First-principles data

| compound | space group | system | theory | remark | result |
|---|---|---|---|---|---|
| ordered Hf0.4Ti0.6N | R-3m | +2% [0001] uniaxial strain, lateral dimensions fixed | PET-OMAD-S (machine-learned potential) | - | strain energy 5.216 meV/atom; stress along the uniaxial loading direction (positive for tension) 8.132 GPa |
| ordered WS0.5Se1.5 | C2/m | +2% isotropic strain within the (100) plane | GFN1-xTB (tight binding) | - | strain energy 9.271 meV/atom; average in-plane stress (σ_xx + σ_yy)/2 (tensile > 0) 3.909 GPa |
| ordered Sc0.5In0.5N | R-3m | +3% biaxial strain in (10-10), no Poisson relaxation | PET-OMAD-S+D3(BJ) (machine-learned potential) | - | strain energy 27.62 meV/atom; average in-plane stress (σ_xx + σ_yy)/2 (tensile > 0) 11.89 GPa |
| KF | Fm-3m | +3.6% biaxial strain in the (111) plane | MACE-MPA-0 (machine-learned potential) | - | strain energy 8.083 meV/atom; average in-plane stress (σ_xx + σ_yy)/2 (tensile > 0) 1.736 GPa |
| TiSiO4 | Cmmm | +2% uniaxial strain along [001] | rigid-ion Morse (force field) | - | strain energy 3.849 meV/atom; stress along the uniaxial loading direction (positive for tension) 6.463 GPa |
| TaNb2N3 | Cm | +3% biaxial strain in the (001) plane | PBE | - | strain energy 37.54 meV/atom; average in-plane stress (σ_xx + σ_yy)/2 (tensile > 0) 17.54 GPa |
| WMo2C3 | P-6m2 | +2% uniaxial strain along [1-100], other dimensions held | PET-MAD-S 1.6 (machine-learned potential) | - | strain energy 6.879 meV/atom; stress along the uniaxial loading direction (positive for tension) 10.73 GPa |
| GeScBiTe4 | I-4m2 | [001] axis strained uniaxially by +3% | r2SCAN | - | strain energy 8.452 meV/atom; stress along the uniaxial loading direction (positive for tension) 2.653 GPa |
| Nb3N5 | Cmcm | +2.4% uniaxial strain along [100] | CHGNet 0.3.0 (machine-learned potential) | - | strain energy 4.004 meV/atom; stress along the uniaxial loading direction (positive for tension) 4.128 GPa |
| Zr4SSe7 | - | sheet, -1.5% biaxial strain in its plane | GFN1-xTB (tight binding) | - | strain energy 3.911 meV/atom; mean normal membrane stress (tension positive) -0.993 N/m |
| TiNi | P4/nmm | +2% isotropic strain within the (001) plane | r2SCAN | doubtful: it includes the strain energy of another functional's geometry | strain energy 1.521 meV/atom |
| In2GaAs3 | P3m1 | +4.5% biaxial strain in (0001), no Poisson relaxation | r²SCAN+D4 | - | strain energy 44.16 meV/atom; average in-plane stress (σ_xx + σ_yy)/2 (tensile > 0) 5.418 GPa |
| PbCdTe2 | R-3m | +1% biaxial strain in (11-20), no Poisson relaxation | PET-OMAD-S (machine-learned potential) | - | strain energy 1.900 meV/atom; average in-plane stress (σ_xx + σ_yy)/2 (tensile > 0) 0.982 GPa |
| InGa3AlSb5 | Imm2 | -1.2% isotropic strain within the (001) plane | PBE | doubtful | strain energy 2.142 meV/atom |
| KNbO3 | Pm-3m | +2% isotropic strain within the (001) plane | PBEsol | - | strain energy 13.30 meV/atom; average in-plane stress (σ_xx + σ_yy)/2 (tensile > 0) 8.287 GPa |
| trigonal Te | P3121 | -2.4% biaxial strain in the (0001) plane, other dimensions held | PBE+D3 | - | strain energy 9.097 meV/atom; average in-plane stress (σ_xx + σ_yy)/2 (tensile > 0) -2.094 GPa |
| Ge3Si3N8 | C2 | +1.2% uniaxial strain along [100] | PET-OMat-S (machine-learned potential) | - | strain energy 1.644 meV/atom; stress along the uniaxial loading direction (positive for tension) 4.110 GPa |
| Cu2CdSnO4 | C2/m | -3.6% biaxial strain in (100), no Poisson relaxation | SevenNet-0+D3(BJ) (machine-learned potential) | - | strain energy 26.41 meV/atom; average in-plane stress (σ_xx + σ_yy)/2 (tensile > 0) -9.027 GPa |
| HfZrS4 | - | sheet, +2% biaxial strain in its plane | PET-MAD-S 1.6 (machine-learned potential) | - | strain energy 8.471 meV/atom; mean normal membrane stress (tension positive) 1.682 N/m |
| orthorhombic perovskite BaTiO3 | - | -1.6% isotropic strain within the (001) plane | rigid-ion Morse (force field) | doubtful | strain energy 7.381 meV/atom; average in-plane stress (σ_xx + σ_yy)/2 (tensile > 0) -5.904 GPa |
| LaBiAl2O6 | R32 | +3% isotropic strain within the (0001) plane | MACE-MPA-0 (machine-learned potential) | - | strain energy 24.17 meV/atom; average in-plane stress (σ_xx + σ_yy)/2 (tensile > 0) 11.02 GPa |
| PdAu4Cu3Sn4 | C2/m | [001] axis strained uniaxially by -1.2% | SevenNet-0 (machine-learned potential) | - | strain energy 0.373 meV/atom; stress along the uniaxial loading direction (positive for tension) -0.525 GPa |
| Na3As-type Rb3Sb | - | [1-100] axis strained uniaxially by -4.5% | MACE-MPA-0 (machine-learned potential) | - | strain energy 3.601 meV/atom; stress along the uniaxial loading direction (positive for tension) -0.542 GPa |
| Ba2ZrSnO6 | Fm-3m | +2% isotropic strain within the (001) plane | PET-OMat-S (machine-learned potential) | - | strain energy 10.05 meV/atom; average in-plane stress (σ_xx + σ_yy)/2 (tensile > 0) 5.192 GPa |
| NbAs | I41md | +2% biaxial strain in the (001) plane | PET-OMAD-S (machine-learned potential) | - | strain energy 11.60 meV/atom; average in-plane stress (σ_xx + σ_yy)/2 (tensile > 0) 5.373 GPa |
| BiSb | P2_1/m | -3% [001] uniaxial strain, lateral dimensions fixed | PBE | doubtful | strain energy 10.19 meV/atom |
| Na3As | Fm-3m | -1.5% uniaxial strain along [110], other dimensions held | optB88-vdW | - | strain energy 0.828 meV/atom; stress along the uniaxial loading direction (positive for tension) -0.859 GPa |
| Cd2Hg2SeTe3 | R3m | +0.75% biaxial strain in the (0001) plane | PET-MAD-S 1.6+D3(BJ) (machine-learned potential) | - | strain energy 0.822 meV/atom; average in-plane stress (σ_xx + σ_yy)/2 (tensile > 0) 0.522 GPa |
| gamma-AlH3 | - | -3% isotropic strain within the (010) plane | PBEsol | - | strain energy 5.220 meV/atom; average in-plane stress (σ_xx + σ_yy)/2 (tensile > 0) -2.999 GPa |
| InGaAl2P4 | P-42m | -3.6% [001] uniaxial strain, lateral dimensions fixed | GFN1-xTB (tight binding) | - | strain energy 9.429 meV/atom; stress along the uniaxial loading direction (positive for tension) -3.730 GPa |
| BiSbSe2Te | R3m | +1.2% biaxial strain in the (0001) plane | PET-OMAD-S+D3(BJ) (machine-learned potential) | - | strain energy 1.393 meV/atom; average in-plane stress (σ_xx + σ_yy)/2 (tensile > 0) 0.675 GPa |
| hcp Co | - | +3.6% isotropic strain within the (0001) plane | EAM (force field) | - | strain energy 28.50 meV/atom; average in-plane stress (σ_xx + σ_yy)/2 (tensile > 0) 10.34 GPa |